First-principles data

Formula; Space group; Method; Bulk modulus K [GPa]
MnTi2F9; P-3m1; r2SCAN+U; 87
BiGaS3; No. 11; r2SCAN+rVV10; 28